Simulation summary

Crystal; System; Functional; Remark; Result
w-aluminum nitride; complex formed by Zr at the Al position and Si at the Al position, net charge 0, spin quantum number 1, approx. C1 local symmetry; r2SCAN on HSE06 geometries; -; "net spin on all the Al atoms 0.43 electrons; net spin on all the N atoms 0.51 electrons; net spin on all the Si atoms 0.03 electrons; net spin on all the Zr atoms 1.04 electrons"
4H-silicon carbide; complex formed by Sc at the Si position and Ga at the Si position, ground-state structure at each charge state q; DD-r2SCAN; "the spin is unsure; not checked against measurements"; "relaxation volume (charge 0) 12.9 Å³; slope of the formation energy with tensile biaxial strain in the (001) plane (charge 0) -419 meV/%; slope of the formation energy with tensile strain under uniaxial stress along [100] (charge 0, minimum over orientations) -169 meV/%; slope of the formation energy with tensile strain under uniaxial stress along [100] (charge 0, maximum over orientations) -166 meV/%"
antipolar Pbca phase of ZrO2 with 6.25% of the cations replaced by Al, another 3.12% by Si and 1.56% of the O atoms removed for charge compensation; σ = 0, single SQS configuration, Zr29Al2SiO63; r2SCAN+rVV10; -; "mean Bader charge of Al 2.60 e; mean Bader charge of Zr 2.69 e; mean Bader charge of Si 3.30 e; mean Bader charge of O -1.37 e"
transition state for gas-phase oxidative addition of CH3CH2I to RuH2(PF3)3 to give RuH2(C2H5)I(PF3)3; along the singlet reaction coordinate; ωB97X-D3(BJ); -; "C-I distance (breaking bond) 2.64 Å; C-I Mayer bond order (breaking bond) 0.52; Ru-C distance (forming bond) 2.77 Å; Ru-C Mayer bond order (forming bond) 0.34; Ru-I distance (forming bond) 2.75 Å; Ru-I Mayer bond order (forming bond) 0.62"
Ru(0001), with a quarter layer of O in hcp hollows (2×2); "band of the skeletal bend at N bonded to two C and Ti (mixed with the skeletal bend at Ti bonded to three N, two O and three Ru; 2 modes per cell) at the reacting site after the step Ti(NMe2)4 → Ti(NMe2)3* + NMe2*, 1.0 nm² supercell"; GGA-PBEsol; "not checked against measurements; the product may have lower forms"; infrared intensity (per cell, field normal to the surface) 0.4 km/mol
surface reaction CH3CH2OH_ads → CH2CH2OH_ads + H_ads on Mo(110) with 2.7 × 10¹⁴ cm⁻² of preadsorbed CH2CHCH2; 1.12 nm² surface supercell; harmonic transition-state theory on RPBE//rev-vdW-DF2; -; log10 of the backward rate constant in s⁻¹ (300 °C, per site at unit coverages) 5.5
As replacing Ga near the interface of Al2O3 on As-terminated In0.5Ga0.5As(001); 5.5 Å into the In0.5Ga0.5As from its upper (001) interface with Al2O3, arsenic-terminated (interface 1); HSE; "one site in one model; this method missed its lab check"; "transition level above valence band of In0.5Ga0.5As (+2/+1) 0.08 eV; transition level above valence band of In0.5Ga0.5As (+1/0) 0.23 eV"
an SnS-type monolayer of Ge2STe (Ge and S above, Ge and Te below); uniform polarization reversal at fixed lattice, at the transition state; r2SCAN+rVV10; not checked against measurements; "shortest Ge-S distance (Ge with 5 neighbors) 2.32 Å; longest Ge-S distance (Ge with 5 neighbors) 3.43 Å; shortest Ge-Te distance (Ge with 5 neighbors) 2.70 Å; longest Ge-Te distance (Ge with 5 neighbors) 3.19 Å"